TiTaGe (P31m) by PBEsol => density of states within about 0.4 eV of the Fermi energy 0.785 states/eV per atom
TiTaC (R3m), Hf dopant on a Ta site (HfTa) (site 1 of 2), 1-in-8 replacement by PBEsol => density of states within about 0.4 eV of the Fermi energy 0.639 states/eV per atom
Ti2Ag (I4/mmm), Cd dopant on a Ti site (CdTi), 1-in-18 replacement by PBEsol => density of states within about 0.4 eV of the Fermi energy 0.795 states/eV per atom
pyrite-type RuO2, Be dopant on a Ru site (BeRu), 1-in-8 replacement by HSE06 => density of states within about 0.4 eV of the Fermi energy 0.278 states/eV per atom
TaWCo9Cu (R3m) by r2SCAN => density of states within about 0.4 eV of the Fermi energy 0.741 states/eV per atom, spin polarisation in the vicinity of the Fermi level -61.08 %, largest on-site spin moment 1.631 μ_B
Sr4Ca3Au2 (C2/m), neutral Sr vacancy (15-fold site), 27-atom cell by r2SCAN => density of states within about 0.4 eV of the Fermi energy 0.878 states/eV per atom
Ga4NAs3 (Amm2) by HSE12s => density of states within about 0.4 eV of the Fermi energy 0.081 states/eV per atom
Ta4N5 (I4/m), Sb dopant on a Ta site (SbTa), 1-in-16 replacement by r2SCAN+SOC => density of states within about 0.4 eV of the Fermi energy 0.187 states/eV per atom
Yb2Ni4SnPb (P4/mmm) by HISS (remark: doubtful) => density of states within about 0.4 eV of the Fermi energy 0.488 states/eV per atom
Rb2CoS2 (Ibam), Cs substituting for Rb, 1 in 12 by PBEsol (remark: not the ground state) => density of states within about 0.4 eV of the Fermi energy 0.598 states/eV per atom, spin polarisation in the vicinity of the Fermi level -74.30 %, total spin moment m_s of the cell 18 μ_B, largest on-site spin moment 2.174 μ_B
Y5Ge6 (Cmmm), Ga substituting for Ge (9-fold site), 16.7% Ga by LDA => density of states within about 0.4 eV of the Fermi energy 0.527 states/eV per atom
Y2CoPdC (P4/mmm), Zn dopant on a Pd site (ZnPd), 1-in-6 replacement by r2SCAN => density of states within about 0.4 eV of the Fermi energy 0.450 states/eV per atom